Within PBEsol, a neutral As vacancy (site 2 of 6) in In6AlAs6Sb (space group R3m) (42-atom cell, from the pure elements) (remark: doubtful: it relaxed to a cell whose proportions differ from the given one's by over 8%) is found to have a formation enthalpy of 2.24 eV. A neutral Mg vacancy (next to 3 In, 1 Ir, 4 Mg and 3 Pd) in Mg4IrPdIn2 (space group P-6m2) (32-atom cell, from the pure elements) was studied in HSE06 (remark: doubtful: it includes the strain energy of another functional's geometry), where its formation enthalpy equals 0.81 eV. Neutral B at an interstitial site in LaYSbO2 (space group I4mm, No. 107) (supercell size: 25 atoms, reference: pure elements) was studied in rev-vdW-DF2 (remark: doubtful: it includes the strain energy of another functional's geometry), where its formation enthalpy equals 2.11 eV. Within MACE-MPA-0 (machine-learned potential), a neutral Ca vacancy (20-fold site) in Ca3Ag2Al7 (space group R-3m) (48-atom cell, from the pure elements) is found to have a formation enthalpy of 2.61 eV. Within LAK, a neutral Ti monovacancy in K2TiS3 (space group C2/c, No. 15) (supercell size: 24 atoms, reference: pure elements) (remark: doubtful: it includes the strain energy of another functional's geometry) is found to have a formation enthalpy of 6.51 eV. Within r2SCAN+D3(BJ)-ATM+SOC, a neutral La monovacancy (3-fold site) in ordered La4Ge2.5Sn0.5 (space group I-4, No. 82) (supercell size: 28 atoms, reference: pure elements) (remark: doubtful: it includes the strain energy of another functional's geometry) is found to have a formation enthalpy of 3.86 eV. Neutral N at an interstitial site in Mg8Rh2Au (space group P-1, No. 2) (supercell size: 33 atoms, reference: pure elements) was studied in r2SCAN, where its formation enthalpy equals -0.40 eV. Within r2SCAN+rVV10, neutral antisite Co on the Al sublattice in Fe2CoAl4 (space group I4/mmm, No. 139) (supercell size: 28 atoms, reference: pure elements) (remark: doubtful: it includes the strain energy of another functional's geometry) is found to have a formation enthalpy of 0.65 eV.